Calculations on Nb3Se5Cl7 [P21/m] (on the r2SCAN+rVV10 structure) with HISS yield a calculated minimum direct band gap of 2.45 eV. As measured, it has a band gap of 1.49 eV (monoclinic, 300 K).

With r²SCAN, we obtain for SiB6 [Pm-3m] a calculated minimum direct band gap of 0.79 eV. In experiments on SiB6 (Pnnm), the band gap is 0.5 eV (approximate).